crystal	symmetry	system	measured	method	remark	E$_{surf}$ [J m⁻²]
TiMo	Cmmm	(100) surface, 11.1 Å film	-	EAM (force field)	-	2.02
(001) rock-salt BrNa surface	-	9.1 Å film	surface energy = 0.178 J/m² ((001) face, extrapolated to 0 K, cleavage or contact angle)	GGA-PBE	-	0.12
Al6SbP2As3	P31m	(10-10) surface, 6.0 Å film	-	GGA-PBE	doubtful: it includes the strain energy of another functional's geometry	0.74
(100) monoclinic InN$_3$Sc$_2$ surface	C2/m	9.6 Å film	-	CHGNet 0.3.0+D3(BJ) (machine-learned potential)	-	1.50
rock-salt ZrC	Fm-3m	(110) surface, 10.0 Å film	ZrC (Fm-3m): mean surface energy = 0.9 J/m²	PET-OMAD-S (machine-learned potential)	-	3.39
(100) tetragonal Pd$_4$S surface	P$\bar{4}$2$_1$c	10.2 Å film	-	r²SCAN	doubtful: it includes the strain energy of another functional's geometry	1.49
(100) orthorhombic ordered In$_{0.6}$Ga$_{0.4}$P$_{0.6}$As$_{0.4}$ surface	Imm2	6.2 Å film	-	PET-OMAD-S (machine-learned potential)	-	0.69
(010) orthorhombic ordered Mg$_{0.5}$Zn$_{0.5}$O surface	Pmc2$_1$	11.4 Å film	-	revPBE+D3(BJ)	doubtful: it includes the strain energy of another functional's geometry	1.52